crystal	method	remark	electron barrier height [eV]	hole barrier height [eV]
Ti3AlC2(0001) [P6_3/mmc] on AlN(0001)A [P6_3mc]	r2SCAN+rVV10 with HSE06 band edges	this method failed a lab check: a barrier's change between two metals on one substrate	2.90	2.74
Rh(110) [Fm-3m] on ZnS(110) [F-43m]	r2SCAN+rVV10 with HSE06 band edges	this method failed a lab check: a barrier's change between two metals on one substrate	1.54	1.87
RuO2(100) [P4_2/mnm] on BaF2(111) [Fm-3m], fit 3	r2SCAN+rVV10 with HSE06 band edges	this method failed a lab check: a barrier's change between two metals on one substrate	3.77	5.07
Au in contact with BeTe(001)	r2SCAN with HSE06 band edges	this method failed a lab check: a barrier's change between two contacts on one III–V crystal; this method failed a lab check: a barrier's change between two nitrides or other such compounds on Si or Ge	1.86	0.551